crystal, case, theory, remark, carbon 1s ionisation energy referred to the adsorbate-free surface's vacuum level after calibration against a single measured line [eV]
α-cristobalite SiO2(101) with 4.9 Q³ silanols/nm², "C atom (in C4H12NSi; bonded to 3 H and N; one of 2 alike) of the adsorbed product of the step O-H* + SiMe2(NMe2)2 → O-SiMe2(NMe2)* + HNMe2, coverage 0.61 per nm²", HSE06 ΔSCF on r²SCAN+rVV10 geometries, "its lab check passed, but had no case like this; the product may have lower forms", 291.28